compound & space group & case & functional & remark & result & experimental value \\
\hline
ordered Zr$_{0.5}$Ti$_{0.5}$Ge$_{0.5}$Si$_{1.5}$ & C2, no. 5 & - & PBE & - & density of states within about 0.2 eV of the Fermi energy 0.343 states/eV per atom & - \\
hcp Ru & P6$_3$/mmc, no. 194 & - & LDA (VWN)+SOC & - & density of states within about 0.2 eV of the Fermi energy 0.803 states/eV per atom & - \\
rhombohedral Bi & - & - & PBEsol+SOC & doubtful & density of states within about 0.2 eV of the Fermi energy 0.071 states/eV per atom & - \\
Ni$_2$Ga$_3$ & P-3m1, no. 164 & (0001) surface, 4.9 Å slab & PBE & - & density of states within about 0.2 eV of the Fermi energy 0.591 states/eV per atom & - \\
TaP$_4$ & P4/mmm, no. 123 & (101) surface, 10.8 Å slab & LDA (VWN) & - & density of states within about 0.2 eV of the Fermi energy 0.455 states/eV per atom & - \\
W & - & thin film exposing the (111) face, around 7 Å in thickness & LDA & - & density of states within about 0.2 eV of the Fermi energy 0.948 states/eV per atom & - \\
FePd & R-3m & (11-20) surface, 9.5 Å film & PBE & - & density of states within about 0.2 eV of the Fermi energy 0.895 states/eV per atom; spin polarization near E$_F$ -66.42 %; highest spin moment of any atom 3.048 μ_B & - \\
WMo & Cmmm & (100) surface, 9.5 Å film & rev-vdW-DF2 & - & density of states within about 0.2 eV of the Fermi energy 1.028 states/eV per atom & - \\
ordered Hf$_{0.5}$Ti$_{0.5}$GeSi & F222, no. 22 & (110) surface, 4.3 Å slab & LDA & doubtful & density of states within about 0.2 eV of the Fermi energy 0.411 states/eV per atom & - \\
FeCl$_2$ & P4$_2$/mnm, no. 136 & - & PW91 & not the ground state & density of states within about 0.2 eV of the Fermi energy 1.211 states/eV per atom; spin polarization near E$_F$ -100 %; highest spin moment of any atom 3.521 μ_B & FeCl2 (hexagonal, R-3m): ordered moment = 4.4 μB (for Fe, neutron diffraction) \\
tetragonal BaNi2As2 & I4/mmm & (100) surface, 6.1 Å film & PBEsol & - & density of states within about 0.2 eV of the Fermi energy 0.698 states/eV per atom & - \\
C49 TiSi2 & Cmcm & (001) surface, 8.9 Å film & PBE & - & density of states within about 0.2 eV of the Fermi energy 0.346 states/eV per atom & - \\
PdAu & P2/m, no. 10 & (001) surface, 18.4 Å slab & PBE & doubtful & density of states within about 0.2 eV of the Fermi energy 0.730 states/eV per atom & - \\
ThCoSi3 & I4mm & (100) surface, 6.2 Å film & r²SCAN & - & density of states within about 0.2 eV of the Fermi energy 0.548 states/eV per atom & - \\
cubic ZrC & - & (110) surface, 11.6 Å slab & LDA & - & density of states within about 0.2 eV of the Fermi energy 0.369 states/eV per atom & - \\
MoPt & - & thin film exposing the (001) face, ~10 Å thick ({10-10} of the parent hexagonal lattice), outermost Pt replaced by Ge & optB86b-vdW & - & density of states within about 0.2 eV of the Fermi energy 0.686 states/eV per atom & - \\
YNi$_2$Ge$_2$ & I4/mmm, no. 139 & (100) surface, 8.1 Å slab & PBE & - & density of states within about 0.2 eV of the Fermi energy 0.680 states/eV per atom & - \\
tetragonal rutile VO$_2$ & - & (001) surface, 7.0 Å slab & PBEsol & - & density of states within about 0.2 eV of the Fermi energy 0.472 states/eV per atom; spin polarization near E$_F$ 81.02 %; highest spin moment of any atom 0.679 μ_B & - \\
MoAl12 & Im-3 & (001) surface, 7.5 Å film & LDA & - & density of states within about 0.2 eV of the Fermi energy 0.388 states/eV per atom & - \\
CdO & - & (001) film, about 7 Å thick, with Mn for the outermost Cd & PBEsol & - & density of states within about 0.2 eV of the Fermi energy 0.078 states/eV per atom; spin polarization near E$_F$ 95.02 %; highest spin moment of any atom 4.380 μ_B & - \\
Au$_4$Cu & R-3m, no. 166 & (10-11) surface, 5.0 Å slab & r²SCAN & - & density of states within about 0.2 eV of the Fermi energy 0.308 states/eV per atom & - \\
C54 TiGe$_2$ & Fddd, no. 70 & (100) surface, 5.0 Å slab & BLYP & - & density of states within about 0.2 eV of the Fermi energy 0.764 states/eV per atom & - \\
epsilon-FeSi-type NiSi & - & - & r²SCAN & - & density of states within about 0.2 eV of the Fermi energy 0.320 states/eV per atom & - \\
In2NAs & R3m & - & LDA & - & density of states within about 0.2 eV of the Fermi energy 0.191 states/eV per atom; average band velocity magnitude at E$_F$ 3.770 10⁵ m/s & - \\
beta-Sn & I4$_1$/amd, no. 141 & (100) surface, 8.7 Å slab & WC & - & density of states within about 0.2 eV of the Fermi energy 0.539 states/eV per atom & - \\
NbSiC$_2$ & R3m, no. 160 & (11-20) surface, 9.6 Å slab & PBE & - & density of states within about 0.2 eV of the Fermi energy 0.328 states/eV per atom & - \\
CsCl-type LiAg & Pm-3m, no. 221 & - & r²SCAN & - & density of states within about 0.2 eV of the Fermi energy 0.275 states/eV per atom; average band velocity magnitude at E$_F$ 9.391 10⁵ m/s & - \\
CuAuSn & - & (001) film, about 13 Å thick, with Sb for the outermost Sn & PBEsol & - & density of states within about 0.2 eV of the Fermi energy 0.403 states/eV per atom & - \\
MnFeNi & P3m1, no. 156 & (11-20) surface, 3.6 Å slab & LDA & doubtful & density of states within about 0.2 eV of the Fermi energy 1.215 states/eV per atom; spin polarization near E$_F$ -14.33 %; highest spin moment of any atom 3.439 μ_B & - \\
HfWN$_2$ & P-6m2, no. 187 & (11-20) surface, 8.8 Å slab & vdW-DF-cx & - & density of states within about 0.2 eV of the Fermi energy 0.454 states/eV per atom & - \\
Pb$_3$GeSn$_2$ & Imm2, no. 44 & (010) surface, 7.0 Å slab & r²SCAN & - & density of states within about 0.2 eV of the Fermi energy 0.550 states/eV per atom & - \\
InSb & Pmmn & (010) surface, 12.2 Å film & PBE & - & density of states within about 0.2 eV of the Fermi energy 0.569 states/eV per atom & - \\